According to GGA-PBEsol, NbTiGe2Si2 (#5) has a density ρ of 6.363 g cm⁻³, a mean nearest-neighbor separation of 2.577 angstrom, a cell parameter a of 4.875 angstrom, a b-axis lattice constant of 8.424 angstrom, a lattice parameter c of 4.984 angstrom and a β (conventional cell) of 119.2 °. At the PET-OMat-S (machine-learned potential) level, lonsdaleite Ge (+3.6% biaxial (10-10) strain at constant perpendicular cell length) shows a strain-induced change in total energy of 24.13 meV per atom and an average in-plane stress (σxx + σyy)/2 (tensile > 0) of 4.244 GPa. At the PET-OMat-S (machine-learned potential) level, Al3GaPd2 (#42) (remark: without LO-TO splitting) shows a highest optical phonon frequency at Γ of 305 1/cm. According to PBE+U, FeAgNa3O3 (#9) has a total magnetic moment per atom of 0.50 μ_B/atom. At the MACE-MPA-0 (machine-learned potential) level, Ba3SnTa2O9 (P-3m1) shows a volume per atom of 16.1 Å³ per atom. At the SevenNet-l3i5 (machine-learned potential) level, SnGaFe6 (#187) shows a lowest zone-center optical phonon frequency (negative if imaginary) of 76.71 1/cm. At the GGA-PBEsol level, Ga2InScO6 (#146) shows a calculated direct gap Eg,dir of 2.940 eV. According to r²SCAN, a two-dimensional structure of WSSe (both in-plane lattice constants changed by +1%) has an average electron effective mass of 0.30 m_e. At the r2SCAN+D3(BJ) level, a two-dimensional structure of Sb2SeTe2 (remark: doubtful) shows an electron affinity (EA) of 4.16 eV. According to PET-OMAD-S+D3(BJ) (machine-learned potential), GaSc6N7 (#166) has a volume per atom of 10.6 Å³ per atom. At the GGA-PBEsol level, GaInSc2O6 (#1) (P1 site ordering, fraction of unlike pairs = 57%) (remark: doubtful: it includes the strain energy of another functional's geometry) shows a total energy with respect to the Cm configuration with 29% unlike-atom pairs of -7.850 meV per atom. At the MACE-MPA-0 (machine-learned potential) level, InGa2AlSb4 (R3m) (remark: without LO-TO splitting) shows a highest optical phonon frequency at Γ of 287 1/cm. At the GGA-PBEsol level, CaSr2F6 (#71) (at p = 15 GPa) (remark: doubtful) shows an orientationally averaged effective hole mass (harmonic average) of 2.280 m_e. According to GGA-PBEsol, PdNi3Sn2Si2 (Pm) (-0.5% biaxial strain in the (001) plane) has a density of states N(E) averaged over approximately EF ± 0.2 eV of 0.439 states/eV per atom, a strain-induced change in total energy of 0.406 meV per atom and an average in-plane stress (σxx + σyy)/2 (tensile > 0) of -0.779 GPa. At the vdW-DF-C09 level, Al4CuRh (#65) (at p = 10 GPa) shows a density of states N(E) averaged over approximately EF ± 0.2 eV of 0.381 states/eV per atom. At the PET-OMat-S (machine-learned potential) level, CuCa2Ge (#38) (remark: without LO-TO splitting) shows a highest optical phonon frequency at Γ of 224 1/cm. At the GGA-PBE level, hexagonal MoP (ε_biax = +2.4% in the (0001) plane) shows a lowest zone-center optical phonon frequency (negative if imaginary) of 366.3 1/cm. According to GFN1-xTB (tight binding), NbW3Se8 (Pmm2) has a volume per atom of 18.5 Å³ per atom. At the PET-OMAD-S (machine-learned potential) level, Cd3NSb (#47) shows a bulk modulus K of 62 GPa. According to GGA-PBEsol, GaPbPd5 (#160) has a volume per atom of 16.3 Å³ per atom. At the DFT-LDA level, MnBN2 (#187) shows a formation enthalpy of -0.24 eV atom⁻¹. At the GGA-PBE level, Pb3CdSe4 (C2/m) (+3% biaxial strain in the (100) plane, other dimensions held) (remark: doubtful) shows an orientationally averaged effective hole mass (harmonic average) of 0.252 m_e. According to SevenNet-l3i5 (machine-learned potential), Ru3CoAl6 (P3m1) has a volume per atom of 15.1 Å³ per atom. According to GGA-PBEsol, a two-dimensional structure of PtAsF (+1.5% in-plane uniaxial strain perpendicular to the shortest lattice vector) has a calculated energy gap of 1.84 eV.